[DFT-PBEsol] zinc gallium oxide Zn2Ga2O5 (R3m, rhombohedral): average electron effective mass = 0.19 m_0
[DFT (LDA)] aluminum niobium oxide AlNbO4 (Fd-3m, cubic): average electron effective mass = 1.80 m_0
[SevenNet-0+D3(BJ) (machine-learned potential)] NbSeSH (R3m, rhombohedral), 1 + 1 superlattice: Hill shear modulus = 19.29 GPa, VRH Young's modulus = 53.01 GPa, elastic stiffness c11 = 209.7 GPa, elastic stiffness c12 = 154.1 GPa, elastic stiffness c13 = 16.10 GPa, elastic stiffness c33 = 53.08 GPa
[DFT-PBEsol] Hf-Zr-Fe-Ni compound HfZrFeNi (Amm2, orthorhombic): volume = 15.7 Å3/atom
[DFT-r2SCAN] V-Co-Rh compound V2Co3Rh3 (R-3m, rhombohedral), 1 + 1 superlattice: crystal density = 10.03 g/cm3, mean distance to the closest neighbouring atom = 2.569 Å, unit-cell edge length a = 5.186 Å, length of lattice vector c = 12.53 Å, average distance from Co to its 12 nearest neighbors = 2.581 Å, average distance from Rh to its 12 nearest neighbors = 2.581 Å
[HSE12] Po2Bi2S, two-dimensional crystal, two layers, parallel, Po over Po: calculated lowest direct band-gap energy E_dir = 1.237 eV
[r2SCAN+D3(BJ)] GaTeSiAs, two-dimensional crystal, two layers, turned 180°, Te over As (remark: doubtful): valence band maximum below the vacuum level = 5.66 eV
[WC] iron zinc silicide Fe2ZnSi (P4/mmm, tetragonal): magnetization M = 0.34 μ_B/atom
[DFT-HSE06] SnCdPb2Se2S2 (P2/m, monoclinic), 2 + 2 superlattice: calculated bandgap = 0.00 eV
[DFT-PBEsol] LaAlTeSe (Pm), 1 + 1 superlattice: volume = 26.5 Å3/atom
[OFR2] barium cobalt rhodium arsenide BaCoRhAs2 (I-4m2, tetragonal): calculated bandgap = 0.00 eV
[DFT-r2SCAN] lanthanum vanadium tungsten nitride La2VWN4 (Pmmm, orthorhombic), 3 + 3 superlattice: calculated bandgap = 0.00 eV
[DFT-HSE06] zinc gallium selenide ZnGa2Se4 (P-42m, tetragonal): average electron effective mass = 0.16 m_0
[PBEsol+D3(BJ)] cesium copper iodide Cs3Cu2I (P4/mmm, tetragonal) (remark: doubtful: it includes the strain energy of another functional's geometry): ΔE_f = -0.19 eV/atom
[DFT-r2SCAN] Cd3Mg3S2Te4 (Cm, monoclinic): ΔE_f = -0.94 eV/atom
[DFT-HSE06] Ru-Co-Cu-Al compound RuCoCuAl (P4mm, tetragonal): calculated bandgap = 0.00 eV
[WC] lead tin selenide Pb3SnSe4 (Pmm2, orthorhombic): ΔE_f = -0.58 eV/atom
[LAK] copper nickel indium antimonide Cu2Ni2InSb (P-4m2, tetragonal), 2 + 2 superlattice (remark: doubtful: it includes the strain energy of another functional's geometry): ΔE_f = 0.15 eV/atom
[DFT-PBEsol] magnesium zinc mercury arsenide Mg4ZnHgAs4 (P3m1, trigonal), 1 + 1 superlattice: strong-absorption onset (α = 10 μm⁻¹) = 1.357 eV, R at 589 nm = 45.55 %, real refractive index (589 nm) = 4.578, k (589 nm) = 1.586, real refractive index (193 nm) = 0.868, k (193 nm) = 2.369
[PET-OMat-S (machine-learned potential)] Cr3Ge (P63/mmc): volume = 12.3 Å3/atom
[HSE06+D3] SrH2S2, sheet, two layers, parallel, H over S: calculated bandgap = 4.87 eV
[DFT-PBEsol] lanthanum aluminum telluride LaAlTe2 (Pm, monoclinic): incompressibility = 55 GPa
[DFT-PBEsol] Hf-Ga compound HfGa2 (P6/mmm, hexagonal): ΔE_f = -0.38 eV/atom
[HSE06+D3(BJ)] Co2AsTe2, two-dimensional crystal, two layers, parallel, Te over Co: calculated bandgap = 0.00 eV